Calculated properties

cubic AgCuLaY (F-43m), Gd(Y), sublattice concentration 1/8 by GGA-PBEsol → density of states within about 0.4 eV of the Fermi energy 1.038 states/eV per atom, spin polarisation of the electronic states near the Fermi level -8.27 %, net spin magnetization integrated over the cell 7.192 Bohr magnetons, maximum local spin moment 7.053 Bohr magnetons
Ba6PdN (R-3), S substituting for N, 1 in 4 by r²SCAN+SOC → density of states within about 0.4 eV of the Fermi energy 0.959 states/eV per atom
tetragonal CoGa10NiSc2 (P4/mmm), neutral Va(Sc), cell size N_atoms = 28 by HISS → density of states within about 0.4 eV of the Fermi energy 0.252 states/eV per atom
trigonal NbS8Ti3 (P-3m1) by r²SCAN+D3(BJ) → density of states within about 0.4 eV of the Fermi energy 0.367 states/eV per atom, energy relative to the composition-weighted average of TiS2 and NbS2 in their P-3m1 forms 3.202 meV atom⁻¹
tetragonal GaPt4Sn (P4/mmm), neutral Pt(Sn), cell size N_atoms = 24 by HSE03 → density of states within about 0.4 eV of the Fermi energy 0.422 states/eV per atom
InGa5N4As2 (Cm) by r²SCAN+D3(BJ)-ATM → density of states within about 0.4 eV of the Fermi energy 0.044 states/eV per atom
monoclinic As2In5N2Sb (Cm) by HSE → density of states within about 0.4 eV of the Fermi energy 0.084 states/eV per atom
triclinic RhTa2Ti8 (P-1), Nb(Ti) (next to 1 Rh, 1 Ta and 9 Ti), sublattice concentration 1/24 by r²SCAN+rVV10 → density of states within about 0.4 eV of the Fermi energy 1.225 states/eV per atom
tetragonal Al8Cu2IrRu (P422), Co(Cu) (next to 8 Al and 2 Ru), sublattice concentration 1/8 by HSE → density of states within about 0.4 eV of the Fermi energy 0.310 states/eV per atom
CoPt3 (Pm-3m), Li substituting for Pt, 1 in 24 by HSE12 → density of states within about 0.4 eV of the Fermi energy 0.439 states/eV per atom, spin polarisation of the electronic states near the Fermi level -8.14 %, net spin magnetization integrated over the cell 24.62 Bohr magnetons, maximum local spin moment 2.521 Bohr magnetons
orthorhombic NbS3TeW (Pmm2), Fe(W) (6-fold site), 25% Fe substitution by HSE → density of states within about 0.4 eV of the Fermi energy 0.235 states/eV per atom
RuIr3Si2 (Pmc21), Ni substituting for Si (10-fold site), 6.25% Ni by r²SCAN → density of states within about 0.4 eV of the Fermi energy 0.536 states/eV per atom
ThSi2-type YSi2 (I41/amd) by HSE → density of states within about 0.4 eV of the Fermi energy 0.357 states/eV per atom
rhombohedral Au2Mg4Sn (R-3m) by OFR2 → density of states within about 0.4 eV of the Fermi energy 0.328 states/eV per atom
trigonal Co3FeGa2 (P-3m1), Mn(Fe), 25% Mn substitution by HSE (remark: doubtful: the cells may be in different spin or electronic states, so their differences needn't come from the stated change) → density of states within about 0.4 eV of the Fermi energy 0.352 states/eV per atom, spin polarisation of the electronic states near the Fermi level -35.16 %, net spin magnetization integrated over the cell 32.04 Bohr magnetons, maximum local spin moment 3.948 Bohr magnetons
CaCuO2 (P4/mmm) by HSE → density of states within about 0.4 eV of the Fermi energy 0.142 states/eV per atom
orthorhombic N4Ti2VZr (F222) by r²SCAN+rVV10 → density of states within about 0.4 eV of the Fermi energy 0.388 states/eV per atom, maximum local spin moment 1.751 Bohr magnetons
trigonal Al6CoCu2Ir (P3m1), Mn(Ir), sublattice concentration 1/4 by GGA-PBEsol → density of states within about 0.4 eV of the Fermi energy 0.375 states/eV per atom
triclinic ordered PtS0.25Se1.5Te0.25 (P1), Sb(S), sublattice concentration 1/4 by r²SCAN+rVV10 → density of states within about 0.4 eV of the Fermi energy 0.215 states/eV per atom
monoclinic Ag6CaIn6 (C2/m), Zn(Ag) (site 1 of 2), sublattice concentration 1/12 by r²SCAN+rVV10 → density of states within about 0.4 eV of the Fermi energy 0.301 states/eV per atom
rhombohedral GeLa2Rh3 (R-3m), neutral Rh(Ge), cell size N_atoms = 24 by HSE → density of states within about 0.4 eV of the Fermi energy 0.393 states/eV per atom
rhombohedral Ni4O8Sr (R-3m), Pd(Ni) (site 1 of 2), sublattice concentration 1/8 by GGA-PBEsol → density of states within about 0.4 eV of the Fermi energy 0.476 states/eV per atom, spin polarisation of the electronic states near the Fermi level 46.67 %, net spin magnetization integrated over the cell 3.974 Bohr magnetons, maximum local spin moment 0.779 Bohr magnetons
rhombohedral AlAu2Ca (R-3m) by r²SCAN → density of states within about 0.4 eV of the Fermi energy 0.421 states/eV per atom
orthorhombic CuPd2V (Fmmm), Nb(V), sublattice concentration 1/8 by r²SCAN → density of states within about 0.4 eV of the Fermi energy 0.641 states/eV per atom, spin polarisation of the electronic states near the Fermi level 9.61 %, net spin magnetization integrated over the cell 1.133 Bohr magnetons, maximum local spin moment 1.972 Bohr magnetons